First-principles data

r2SCAN molecular dynamics run on bare Pt(111), one impact of a neutral 6.8 eV Xe atom, incident at 45° from the normal, on a line that passes 1.72 Å from Pt at the top and 1.99 Å from Pt at the top, slab at 0 K, depths below the host's highest atom, negative above it (remark: one trajectory, not a mean) finished: potential energy gained by the system at time 1.3 fs = -0.06 eV, potential energy gained by the system at time 24 fs = -0.10 eV, potential energy gained by the system at time 44.4 fs = -0.11 eV, potential energy gained by the system at time 64.9 fs = 0.00 eV, potential energy gained by the system at time 85.7 fs = 0.51 eV, potential energy gained by the system at time 108.5 fs = 2.13 eV
r2SCAN molecular dynamics run on pristine W(100), one impact of a neutral 8 eV He atom, incident along the normal, on a line that passes 0.35 Å from W 1.5 Å below the top and 1.87 Å from W 3.1 Å below the top, slab at 0 K, depths below the host's highest atom, negative above it (remark: one trajectory, not a mean) finished: potential energy gained by the system at time 22.7 fs = 5.25 eV, potential energy gained by the system at time 28.2 fs = 4.97 eV, potential energy gained by the system at time 32.8 fs = 1.77 eV, potential energy gained by the system at time 36.6 fs = 0.88 eV, potential energy gained by the system at time 43.8 fs = 0.37 eV, potential energy gained by the system at time 47.3 fs = 0.36 eV
r2SCAN molecular dynamics run on bare (-111)-oriented monoclinic HfO2 surface, one impact of a neutral 25 eV Ar atom, incident along the normal, aimed at a point 0.1 Å from the highest atom, which is O, on a line that passes 0.10 Å from O at the top and 1.82 Å from Hf 0.9 Å below the top, slab at 0 K, depths below the host's highest atom, negative above it (remark: one trajectory, not a mean) finished: potential energy gained by the system at time 77.5 fs = 15.16 eV, potential energy gained by the system at time 117.6 fs = 14.82 eV, potential energy gained by the system at time 158.2 fs = 13.46 eV, potential energy gained by the system at time 197.2 fs = 13.63 eV, potential energy gained by the system at time 236.2 fs = 9.75 eV, potential energy gained by the system at time 278.2 fs = 11.57 eV
r2SCAN molecular dynamics run on Si(100)-(2×1), with one H on each dimer atom, one impact of a neutral 25 eV Ar atom, incident along the normal, on a line that passes 0.35 Å from H 1.4 Å above the top and 0.28 Å from Si at the top, slab at 0 K, depths below the host's highest atom, negative above it (remark: one trajectory, not a mean) finished: potential energy gained by the system at time 1.2 fs = 0.00 eV, potential energy gained by the system at time 7.1 fs = 0.15 eV, potential energy gained by the system at time 13.1 fs = 1.11 eV, potential energy gained by the system at time 19.6 fs = 3.00 eV, potential energy gained by the system at time 26 fs = 5.33 eV, potential energy gained by the system at time 33.2 fs = 10.71 eV